DFT results

Task: estimate the HSE12s+SOC result for tantalum niobium carbide (TaNbC2) [R3m, #160].
Answer: calculated band gap 0.00 eV

Q: What does r2SCAN meta-GGA give for V8Zn [I4/mmm]?
A: The density of states within about 0.4 eV of the Fermi level is 1.186 states/eV per atom.

Q: What does DFT-LDA give for the (111) facet of Pt-Cu compound PtCu3 [Pm-3m, #221] (6.4 Å film) (remark: doubtful: it includes the strain energy of another functional's geometry)?
A: The surface energy is 1.89 J/m².

Task: estimate the mBJ result for barium gold tin selenide (BaAu2SnSe4) [I222, #23].
Answer: calculated band gap 1.23 eV

Q: What does HSE06 hybrid DFT give for the (010) facet of technetium phosphide (TcP3) [Pnma, #62] (4.6 Å film) (remark: doubtful: it includes the strain energy of another functional's geometry)?
A: The surface energy is 1.62 J/m².

Q: What does HISS give for the (100) surface of MnFeAl2 [I-4m2] (3.6 Å film)?
A: The calculated band gap is 0.00 eV.

Task: estimate the DFT (PBEsol) result for the Ni-Co-Pt compound Ni3Co2Pt [Pm, #6].
Answer: net magnetic moment 0.95 μB per atom

Q: What does DFT-LDA give for CrCo2Zn2 [I4/mmm]?
A: The density of states within about 0.4 eV of the Fermi level is 0.763 states/eV per atom.

Q: What does evGW0@r2SCAN give for the neutral boron vacancy (site 1 of 2) in Ba2YB2O6Cl [P21/m, #11] (48-atom cell)?
A: The calculated gap between filled and empty levels is 3.272 eV.

Task: estimate the r2SCAN meta-GGA result for In2AlAsSb2 [P1, #1].
Answer: volume 30.8 Å³ per atom

Task: estimate the MS1 result for a neutral nickel-on-arsenic antisite (5-fold site) in yttrium nickel copper arsenide (Y2Ni4CuAs3) [P-4m2, #115] (30-atom cell) (remark: doubtful: the average over energy may be far from the value at the Fermi level itself, and can even change the other way).
Answer: density of states within about 0.4 eV of the Fermi level 0.597 states/eV per atom

Task: estimate the DFT (PBEsol) result for the (101) facet of Ag-Cu compound Ag2Cu7 [I4/mmm, #139] (10.9 Å film).
Answer: surface energy 1.60 J/m²

Task: estimate the DFT (PBEsol) result for a neutral scandium-on-tin antisite in scandium tin arsenide (Sc2SnAs) [R-3m, #166] (28-atom cell).
Answer: density of states within about 0.4 eV of the Fermi level 0.597 states/eV per atom

Q: What does DFT (PBEsol) give for the (111) facet of L12 zirconium trialuminide [Pm-3m, #221] (7.1 Å film)?
A: The surface energy is 1.32 J/m².

Task: estimate the PBEsol+DMFT result for Zr substituting for Hf (10-fold site) in Hf4Ni3P8 [P-4m2] (25% Zr).
Answer: largest lasting moment of a d shell in the paramagnet 0.053 μB and largest instantaneous moment of a d shell 0.979 μB

Q: What does HSE03+SOC give for the (110) facet of La-Zn-In compound La3ZnIn2 [P4/mmm, #123] (8.0 Å film)?
A: The calculated band gap is 0.00 eV.